DFT results

trigonal Ta4CN (P-3m1, no. 164) by r²SCAN => net spin moment 0.00 μB per atom
orthorhombic Zn4CdSe4S (Imm2, no. 44) by HSE => net spin moment 0.00 μB per atom
orthorhombic Cd3Ag4Li4 (Immm, no. 71) by r²SCAN => net spin moment 0.00 μB per atom
Sc7BCl12 (R3) by r²SCAN => net spin moment 0.00 μB per atom
orthorhombic ThBa2O4 (Pbam, no. 55) by r²SCAN => net spin moment 0.00 μB per atom
monoclinic Al2Ge2O7 (C2/c, no. 15) by HSE => net spin moment 0.00 μB per atom
orthorhombic Zn6Ba5 (Cmmm, no. 65) by r²SCAN+rVV10 => net spin moment 0.00 μB per atom
rhombohedral Ti8C5 (R-3m, no. 166) by GGA-PBEsol => net spin moment 0.00 μB per atom
orthorhombic Ag5Mg (Cmmm, no. 65) by r²SCAN => net spin moment 0.00 μB per atom
α-LiAlO2 (R-3m) by HSE => net spin moment 0.00 μB per atom
orthorhombic GaPrTe2 (Cmcm, no. 63) by r²SCAN+rVV10 (remark: 4f moments left out) => net spin moment 0.00 μB per atom
rhombohedral Ga2SrAs2O7 (R32, no. 155) by r²SCAN => net spin moment 0.00 μB per atom
tetragonal AlCu2BS4 (I-4, no. 82) by HSE => net spin moment 0.00 μB per atom
monoclinic Be2Si2As3P (C2, no. 5) by r²SCAN+rVV10 => net spin moment 0.00 μB per atom
Ca2Rh3In (R-3m) by r²SCAN => net spin moment 0.00 μB per atom
LiCo2S4 (Fd-3m) by r²SCAN => net spin moment 0.00 μB per atom